Ga7BN8 (space group Cm), Be_B center by DFT-HSE06 → charge-state transition level (0/-) referenced to the VBM 0.15 eV, charge-state transition level (0/-) under the CBM 3.28 eV